Calculated properties

Compound  Space group  Case  Method  Result  experimental value
NdTaO4  No. 14  -  HSE06 hybrid DFT  density 8.15 g/cm³; energy above competing phases 15 meV/atom  -
Mg2HgZnSe4  No. 121  -  r2SCAN+rVV10  density 5.09 g/cm³; energy above competing phases 29 meV/atom; cohesive energy 3.09 eV/atom  -
BaNdON  No. 129  -  r2SCAN meta-GGA  density 6.37 g/cm³; energy above competing phases 127 meV/atom  -
FeNi7N  Pmma  -  r2SCAN meta-GGA  density 8.54 g/cm³; energy above competing phases 60 meV/atom; cohesive energy 4.67 eV/atom; states at Fermi level 0.67 per eV per atom  -
Ba3SrHf4O12  Im-3m  no spin  r2SCAN meta-GGA  density 8.10 g/cm³; cohesive energy 7.03 eV/atom  -
MgNb2O6  Pbcn  -  r2SCAN meta-GGA  density 4.98 g/cm³; energy above competing phases -57 meV/atom; cohesive energy 6.51 eV/atom  density = 4.99 g/cm³ (magnocolumbite)
LiSc3S4  No. 166  -  r2SCAN meta-GGA  density 3.15 g/cm³; energy above competing phases 24 meV/atom; cohesive energy 5.24 eV/atom; states at Fermi level 0.39 per eV per atom  -
MgBe3(CO3)4  No. 5  -  r2SCAN+rVV10  density 2.23 g/cm³; energy above competing phases 26 meV/atom; cohesive energy 6.01 eV/atom  -